Formula  Symmetry  Case  Method  Work function [eV]
ErZn12(110) slab  I4/mmm, tetragonal  top layer half a plane of Zn, then 2 Zn and ErZn2  DFT (r2SCAN)  4.3
AuCaCuSi2(101) slab  I-4m2, tetragonal  top layer half a plane of Ca, then Cu  DFT (r2SCAN)  2.7
La6P2SbSe3(001) slab  C2/m, monoclinic  top layer La, then Se  r²SCAN+rVV10  3.0
B4Ir4Tb(110) slab  P4_2/n, tetragonal  top layer IrB, then IrB  DFT (r2SCAN)  5.4